Calculated properties

CN_ad → C_ad + N_ad on Ni/Si-terminated NiSi(111) by RPBE//rev-vdW-DF2 (remark: not checked against measurements; the surface itself rearranges) => reaction energy E_rxn, non-interacting separate adsorbates 0.26 eV
the reaction CH2NH* → CH2N* + H* on Ni-terminated δ-Ni2Si(100) (axes b < a < c) by optB88-vdW//rev-vdW-DF2 (remark: not checked against measurements) => reaction energy E_rxn, non-interacting separate adsorbates 0.23 eV
bare Ru(0001), reaction Ti(NMe2)4 → Ti(NMe2)3* + NMe2* (Ti(NMe2)4 = tetrakis(dimethylamido)titanium) at a full inhibitor layer of acetylacetone (enol) (bound by Hacac → C5H7O2* + ½ H2; 2.5 per nm²), 1.57 nm² cell by optB88-vdW//r2SCAN+rVV10 (remark: not checked against measurements; the inhibitors move aside, over an unknown barrier) => E(adsorbed products) − E(separated reactants) 0.32 eV
the reaction SiClF2* → SiClF* + F* on Si-terminated Mo3Si(110) by rev-vdW-DF2 (remark: not checked against measurements) => reaction energy E_rxn, non-interacting separate adsorbates 0.41 eV
reaction RhF* → Rh* + F* on Rh(111) precovered with 9.9 AlF per nm², 1.01 nm² cell by rev-vdW-DF2 (remark: this method puts whole depositions too far uphill; the layer rearranges into a higher form than its reference, and a lower one may exist; an adsorbed state may be short-lived) => reaction energy E_rxn, non-interacting separate adsorbates 0.88 eV
Si(110) with a single hydrogen atom chemisorbed on each first-layer silicon atom, etch step H(g) → H (on the site's own Si), with the surface's Si-Si (the named bond) parted (the first reaction of H• near the Si-Si back bond of (*Si)(*SiH)SiH2; once the site has reacted with 1 H2), 1.25 nm² cell by HSE06-D3(BJ)//r2SCAN+rVV10 (remark: not checked against measurements) => E(product) − E(separated reactants) -1.37 eV
dissociation of adsorbed C2 into 2 C adatoms on N/Ti-terminated TiN(100) by rev-vdW-DF2 (remark: not checked against measurements) => reaction energy E_rxn, non-interacting separate adsorbates 1.00 eV
Si0.5Ge0.5(001) 2×1 surface with spectator H adatoms away from the reaction site, its in-plane lattice fixed to that of Si (−2.0% strain), reaction Cl* + H* → HCl(g) (recombinative desorption) at the two atoms of one dimer (Si-Cl and Ge-H), 2.36 nm² cell by r2SCAN+rVV10 (remark: not checked against measurements; one random arrangement of the alloy) => energy of reaction to the separated products 2.63 eV
bare molybdenum(110), reaction Ru(EtCp)(dmpd) → C14H19Ru* + H* (by C-H scission; Ru(EtCp)(dmpd) = (2,4-dimethylpentadienyl)(ethylcyclopentadienyl)ruthenium), 1.12 nm² cell by r2SCAN+rVV10 (remark: not checked against measurements) => E(adsorbed products) − E(separated reactants) -4.44 eV
reaction of adsorbed Al(CH3CH(CH2)CH3)3 with adsorbed IrCl(CO)3 to give adsorbed Al(CH3CH(CH2)CH3)3Cl and Ir(CO)3 on the Al/Ir-terminated (110) surface of IrAl by optB88-vdW//rev-vdW-DF2 (remark: this method puts whole depositions too far uphill; a bond is so stretched that an adsorbate may be little more than its pieces) => reaction energy E_rxn, non-interacting separate adsorbates -0.48 eV
the reaction CH3CH* + O* → CH3C* + OH* on Ir(211) by r2SCAN+rVV10//rev-vdW-DF2 (remark: not checked against measurements) => reaction energy E_rxn, non-interacting separate adsorbates -0.36 eV
reaction C2* → 2 C* on Co/Si-terminated CoSi(100) precovered with 15.4 Si per nm², 1.17 nm² cell by rev-vdW-DF2 (remark: not checked against measurements; the surface itself rearranges) => reaction energy E_rxn, non-interacting separate adsorbates -0.78 eV
β-Si3N4(0001) surface terminated with 6.0 OH nm⁻² and 6.0 NH nm⁻², reaction O-H* + Ru(dmbd)(CO)3 → O-Ru(CO)3(dmbd·H)* (Ru(dmbd)(CO)3 = tricarbonyl(2,3-dimethylbutadiene)ruthenium), 1.50 nm² cell by HSE06-D3(BJ)//r2SCAN+rVV10 (remark: not checked against measurements; the slab has a lower form) => E(adsorbed products) − E(separated reactants) -0.39 eV
the reaction AlCl3I* → AlCl2I* + Cl* on Al-terminated γ-TiAl(110) by r2SCAN+rVV10//rev-vdW-DF2 (remark: this method puts whole depositions too far uphill; the slab's lower magnetic state isn't used) => reaction energy E_rxn, non-interacting separate adsorbates -0.54 eV
NH2* → NH* + H* on the Si-terminated NbSi2(10-12) surface by RPBE//rev-vdW-DF2 (remark: not checked against measurements; the surface itself rearranges) => reaction energy E_rxn, non-interacting separate adsorbates -0.03 eV
methylated amorphous SiO2 (a model of SiOCH), with 2.8 Si-CH3 and 1.4 OH per nm², reaction O-H* + Al(iBu)3 → O-Al(iBu)2* + isobutane (Al(iBu)3 = triisobutylaluminium), 1.45 nm² cell by rev-vdW-DF2//r2SCAN+rVV10 (remark: not checked against measurements; one patch of a glass that a learned potential made; the slab may have a lower form) => E(adsorbed products) − E(separated reactants) -2.60 eV, E(separated products) − E(separated reactants) -2.27 eV, ΔE_des (gaseous product) 0.33 eV
SiF3* → SiF2* + F* on the Si/Ti-terminated C54-TiSi2(131) surface (lattice parameters a < b < c) by RPBE//rev-vdW-DF2 (remark: not checked against measurements) => reaction energy E_rxn, non-interacting separate adsorbates -0.53 eV
amorphous Al2O3 with 7.2 OH per nm², reaction CHO2* + H* → H2 + CO2* at a full inhibitor layer of HCOOH (bound by HCOOH + OH* → CHO2* + H2O; 4.5 per nm²), 1.11 nm² cell by ωB97M-V//r2SCAN+rVV10 (remark: r2SCAN+rVV10 missed its lab check on layers' densities and losses; a product that is written as adsorbed lies loose; one patch of a glass that a learned potential made; other bonds change too; the initial surface has a lower form; the slab has a lower form) => ΔE_rxn (separated products) 1.04 eV
CH3C* → CH2C* + H* on the Al-terminated Al3Ti(110) surface by optB88-vdW//rev-vdW-DF2 (remark: not checked against measurements) => reaction energy E_rxn, non-interacting separate adsorbates 0.28 eV
SiBrI(ads) → SiBr(ads) + I(ads) on hexagonal MoSi2(10-11) (Si termination) by rev-vdW-DF2 (remark: not checked against measurements; the surface itself rearranges) => reaction energy E_rxn, non-interacting separate adsorbates -0.58 eV
Ge(001) 2×1 surface without co-adsorbates, reaction SiH2* → SiH* + H* (decomposition of an adsorbed fragment; the group's H moves to a surface Ge atom that is two bonds from its site) bridging the two atoms of one dimer (Ge and Ge), 2.56 nm² cell by r2SCAN+rVV10 (remark: not checked against measurements) => energy of reaction 0.31 eV
*CHNH2 → *CHNH + *H over Pt(111) by optB88-vdW//rev-vdW-DF2 (remark: not checked against measurements) => reaction energy E_rxn, non-interacting separate adsorbates 0.17 eV
hydrogenated amorphous silicon carbon nitride (SiCN:H) with 39 at.% H (model composition Si36N22C28H54), reaction Si-H + CH3OH → Si-OCH3 + H2 of one molecule with one Si-H bond, mean over 3 typical bonds by r2SCAN on r2SCAN+rVV10 geometries (remark: the same calculation in r2SCAN+rVV10 missed its lab check on reaction energies; the glass is a bond-switching model) => E(reacted glass) + E(gas-phase by-product) − E(pristine glass) − E(gas-phase reactant) -0.78 eV
elementary step cyclo[CH2CH2CHCHCH]* → c-C5H6* + H* on HfN(100) (Hf/N termination) by rev-vdW-DF2 (remark: not checked against measurements; the program warned about an electronic state) => reaction energy E_rxn, non-interacting separate adsorbates 0.02 eV